According to DFT-PBEsol, Mg4SeSTe2 (space group Aem2) has a formation energy per atom of -1.05 eV per atom.
At the hybrid DFT (HSE06) level, UPtGa₅ (space group P4/mmm, no. 123) (remark: not the ground state; doubtful) shows a magnetic moment of 0.29 μB/atom.
According to DFT-PBEsol, ordered YAgHf₀.₅Zr₀.₅S₄ (space group C2/m, no. 12) has a formation energy per atom of -1.49 eV per atom.
According to DFT (LDA), Ga₅Al₂As₃Sb₄ (space group R3m, no. 160) has a cell volume per atom of 25.5 Å³/atom.
At the DFT (r2SCAN) level, TaPd5Zn4 (space group P4/mmm) shows a lattice parameter a of 2.859 Å, a c lattice constant of 17.57 Å, a mass per unit volume of 11.27 g/cm³ and a nearest-neighbor distance averaged over all atoms of 2.659 Å.
At the MACE-MPA-0 (machine-learned potential) level, BaPt₂Si (space group P6₃/mmc, no. 194) shows a lowest optical phonon frequency at Γ (imaginary shown as negative) of 32.71 cm^-1.
At the DFT (r2SCAN) level, MoCrIr₆ (space group P4/mmm, no. 123) (uniaxial strain ε = -4.5% along [100]) shows an electronic DOS in a window of about ±0.2 eV centered on the Fermi energy of 0.607 states/eV per atom, a spin polarisation in the vicinity of the Fermi level of 45.79 % and a maximum local spin moment of 2.747 μB.
According to SG4, Ti₃Fe₂Pd (space group P4/mmm, no. 123) (biaxial ε∥ = +1%, (001) plane) has a cell volume per atom of 13.5 Å³/atom.